When AgIrHf (#63) is calculated with hybrid DFT (HSE06) (remark: without LO-TO splitting), the highest zone-center phonon frequency is 243 cm-1.
When Co₉FeTi₂ (#123) is calculated with DFT (r2SCAN) (remark: doubtful; without LO-TO splitting), the highest zone-center phonon frequency is 311 cm-1.
When HgZnSSe (P63mc) is calculated with DFT (PBEsol) (remark: without LO-TO splitting), the highest zone-center phonon frequency is 320 cm-1.
We ran PET-OMat-S (machine-learned potential) on Sc3Fe2Co6Ni (R-3m) (remark: without LO-TO splitting) and found that its highest zone-center phonon frequency is 322 cm-1.
When Hg₃CdSe₂Te₂ (#35) is calculated with PET-MAD-S 1.6+D3(BJ) (machine-learned potential) (remark: without LO-TO splitting), the highest zone-center phonon frequency is 174 cm-1.
We ran PET-OMat-S (machine-learned potential) on CuAu₂Sb₄ (#166) (remark: without LO-TO splitting) and found that its highest zone-center phonon frequency is 157 cm-1.
We ran DFT (PBEsol) on FeRuZrGe (#216) (remark: without LO-TO splitting) and found that its highest zone-center phonon frequency is 240 cm-1.
When Hg₃ZnMg₂Sr₂Si₄ (#8) is calculated with PET-OMat-S (machine-learned potential) (remark: without LO-TO splitting), the highest zone-center phonon frequency is 288 cm-1.
We ran MACE-MPA-0 (machine-learned potential) on Mg₆FeGe₂ (#189) (remark: without LO-TO splitting) and found that its highest zone-center phonon frequency is 246 cm-1.
We ran hybrid DFT (HSE06) on In₂Cu₂Pd (#166) (remark: without LO-TO splitting) and found that its highest zone-center phonon frequency is 171 cm-1.
When PdTe (#225) (under biaxial strain of +1.5% in the (001) plane) is calculated with WC (remark: without LO-TO splitting), the highest zone-center phonon frequency is 153 cm-1.
We ran DFT (PBEsol) on Al₄GaN₅ (#87) (remark: without LO-TO splitting) and found that its highest zone-center phonon frequency is 686 cm-1.
We ran DFT (PBEsol) on AlY₃Mg₂ (#164) (remark: without LO-TO splitting) and found that its highest zone-center phonon frequency is 243 cm-1.
When HfLi₂K₂Se₄ (#12) is calculated with PET-OMAD-S+D3(BJ) (machine-learned potential) (remark: without LO-TO splitting), the highest zone-center phonon frequency is 451 cm-1.
We ran EAM (force field) on AlAu₇ (#139) (remark: without LO-TO splitting) and found that its highest zone-center phonon frequency is 212 cm-1.
We ran PET-OMat-S (machine-learned potential) on Co₂SrBa₃O₉ (#164) (remark: without LO-TO splitting) and found that its highest zone-center phonon frequency is 656 cm-1.
We ran MACE-MPA-0 (machine-learned potential) on WOs2Ni (P4/mmm) (remark: without LO-TO splitting) and found that its highest zone-center phonon frequency is 197 cm-1.
We ran MACE-MPA-0 (machine-learned potential) on Li3TaS3Te (R3m) (remark: without LO-TO splitting) and found that its highest zone-center phonon frequency is 435 cm-1.
When YHf2NbO8 (I-4m2) is calculated with MACE-MPA-0+D3(BJ) (machine-learned potential) (remark: without LO-TO splitting), the highest zone-center phonon frequency is 922 cm-1.
We ran DFT (PBEsol) on ZnTiLa₂Sb₂O₂ (#115) (remark: without LO-TO splitting) and found that its highest zone-center phonon frequency is 401 cm-1.
We ran MACE-MPA-0 (machine-learned potential) on Ga₄Au₃AgO₈ (#166) (remark: without LO-TO splitting) and found that its highest zone-center phonon frequency is 562 cm-1.
We ran PET-OMat-S (machine-learned potential) on HfTa₂SiC₄ (#156) (remark: without LO-TO splitting) and found that its highest zone-center phonon frequency is 714 cm-1.
We ran PET-OMat-S (machine-learned potential) on ScHf₃As₂ (#115) (remark: without LO-TO splitting) and found that its highest zone-center phonon frequency is 313 cm-1.
We ran hybrid DFT (HSE06) on InBN₂ (#160) (remark: without LO-TO splitting) and found that its highest zone-center phonon frequency is 1175 cm-1.
When BiRbSTe (#160) is calculated with DFT (r2SCAN) (remark: without LO-TO splitting), the highest zone-center phonon frequency is 206 cm-1.
When PdNiSi (#129) is calculated with SevenNet-0 (machine-learned potential) (remark: without LO-TO splitting), the highest zone-center phonon frequency is 398 cm-1.
When Cu₂CoO₃ (#65) is calculated with MACE-MPA-0 (machine-learned potential) (remark: not the ground state; without LO-TO splitting), the highest zone-center phonon frequency is 613 cm-1.
We ran DFT (PBEsol) on TlNb₈ (#139) (remark: without LO-TO splitting) and found that its highest zone-center phonon frequency is 237 cm-1.
We ran PET-OMat-S (machine-learned potential) on AlTi₄GeC₂ (#187) (remark: without LO-TO splitting) and found that its highest zone-center phonon frequency is 639 cm-1.
When Co₄WTa₅ (#123) is calculated with hybrid DFT (HSE06) (remark: without LO-TO splitting), the highest zone-center phonon frequency is 233 cm-1.
When C₅H₃Br₂N (#42) is calculated with PET-MAD-S 1.6+D3(BJ) (machine-learned potential) (remark: without LO-TO splitting), the highest zone-center phonon frequency is 3215 cm-1.
When Sn₂NiAuCu (#156) is calculated with HISS (remark: without LO-TO splitting), the highest zone-center phonon frequency is 216 cm-1.